Computed values

harmonic phonons (r2SCAN+U, with PBEsol+U's Born charges) run on rhombohedral Sc3WO6 (scandium tungsten oxide) in R-3, #148 finished: lowest q = 0 optical phonon wavenumber at the r2SCAN+U level (negative for an unstable mode) = 124 1/cm, highest Γ-point phonon frequency without LO-TO splitting (r2SCAN+U) = 690 1/cm, lowest vibrational frequency among modes that double the unit cell (r2SCAN with Hubbard U, negative for an unstable mode) = 59 1/cm, frequency of the most unstable phonon mode from r²SCAN+U (negative, or 0 if all modes are stable) = 0 1/cm, maximum phonon frequency ω_max calculated with r²SCAN+U = 703 1/cm, centroid of the r2SCAN+U phonon DOS = 360 1/cm
harmonic phonons (r2SCAN+U, with PBEsol+U's Born charges) run on tetragonal Ac2FeAlO6 (actinium iron aluminum oxide) in P4/nbm, #125 finished: lowest q = 0 optical phonon wavenumber at the r2SCAN+U level (negative for an unstable mode) = 58 1/cm, highest Γ-point phonon frequency without LO-TO splitting (r2SCAN+U) = 713 1/cm, lowest vibrational frequency among modes that double the unit cell (r2SCAN with Hubbard U, negative for an unstable mode) = 35 1/cm, frequency of the most unstable phonon mode from r²SCAN+U (negative, or 0 if all modes are stable) = 0 1/cm, maximum phonon frequency ω_max calculated with r²SCAN+U = 713 1/cm, centroid of the r2SCAN+U phonon DOS = 325 1/cm